## CuGaSeTe (I2_12_12_1), biaxial ε_∥ = +2%, (001) plane
PET-MAD-S 1.6 (machine-learned potential) results
strain-induced change in total energy: 3.922 meV atom⁻¹
avg. in-plane stress (+ = tension): 1.285 GPa

## Li2TaNbO6 (R-3), biaxial ε_∥ = -4.5%, (11-20) plane
PET-MAD-S 1.6 (machine-learned potential) results
strain-induced change in total energy: 47.98 meV atom⁻¹
avg. in-plane stress (+ = tension): -17.25 GPa

## MgZn3O4 (Amm2), uniaxially strained by +1% along [100]
PET-OMAD-S (machine-learned potential) results
strain-induced change in total energy: 0.464 meV atom⁻¹
longitudinal stress in uniaxial tension (+) or compression (−): 1.217 GPa

## rock-salt ZnO (Fm-3m), -1.6% biaxial strain in the (001) plane
PET-OMat-S (machine-learned potential) results
strain-induced change in total energy: 2.979 meV atom⁻¹
avg. in-plane stress (+ = tension): -3.059 GPa

## C54 TiSi2, ε_biax = -2.4% in the (010) plane, all other strains zero
PET-MAD-S 1.6 (machine-learned potential) results
strain-induced change in total energy: 22.59 meV atom⁻¹
avg. in-plane stress (+ = tension): -11.76 GPa

## CsSnCl2Br perovskite (P4/mmm), ε_biax = +3% in the (001) plane, all other strains zero
GGA-PBEsol results
remark: doubtful
strain-induced change in total energy: 12.47 meV atom⁻¹

## InAlPSb (R3m), ε_biax = +4.5% in the (0001) plane, all other strains zero
SevenNet-0 (machine-learned potential) results
strain-induced change in total energy: 33.30 meV atom⁻¹
avg. in-plane stress (+ = tension): 3.890 GPa

## CdZn2O3 (Cm), uniaxially strained by +1.5% along [100]
GGA-PBE results
strain-induced change in total energy: 0.746 meV atom⁻¹
longitudinal stress in uniaxial tension (+) or compression (−): 1.359 GPa

## V2TaNbO8 (C222), biaxial ε_∥ = -3%, (001) plane
SevenNet-0 (machine-learned potential) results
strain-induced change in total energy: 10.65 meV atom⁻¹
avg. in-plane stress (+ = tension): -4.380 GPa

## 1T-HfSe2, ε_biax = -1.5% in the (0001) plane, all other strains zero
CHGNet 0.3.0+D3(BJ) (machine-learned potential) results
strain-induced change in total energy: 3.128 meV atom⁻¹
avg. in-plane stress (+ = tension): -1.436 GPa

## TiNb3C2N2 (P3m1), ε_biax = +1% in the (0001) plane, all other strains zero
PET-OMat-S (machine-learned potential) results
strain-induced change in total energy: 4.239 meV atom⁻¹
avg. in-plane stress (+ = tension): 5.966 GPa

## Pt2AgZn (Pmmm), biaxial ε_∥ = +2%, (100) plane
optB88-vdW results
remark: doubtful
strain-induced change in total energy: 7.849 meV atom⁻¹